DFT results

In2Ni6C (space group P4/mmm); DFT-r2SCAN; Vzz(In) 0.40 ×10²¹ V/m²; EFG asymmetry (In) 0.00; magnitude of e²qQ/h at the In site 7.51 MHz; highest zero-field quadrupole resonance frequency of the In nuclei 1.25 MHz; Vzz(C) 0.03 ×10²¹ V/m²
NiCaGe (space group P4/nmm); DFT-r2SCAN; Vzz(Ca) 0.14 ×10²¹ V/m²; EFG asymmetry (Ca) 0.00; magnitude of e²qQ/h at the Ca site 0.142 MHz; highest zero-field quadrupole resonance frequency of the Ca nuclei 0.030 MHz; Vzz(Ni) 0.33 ×10²¹ V/m²; EFG asymmetry (Ni) 0.00
AgYS2 (space group P3m1); DFT-HSE06; calculated smallest valence-to-conduction band separation at the same k-point 3.28 eV; calculated band-gap energy (incl. SOC) 3.12 eV
HfGaCl5 (space group C2/c); DFT-HSE06; calculated smallest valence-to-conduction band separation at the same k-point 3.70 eV; calculated band-gap energy (incl. SOC) 3.50 eV; calculated direct gap Eg,dir with spin-orbit coupling included 3.63 eV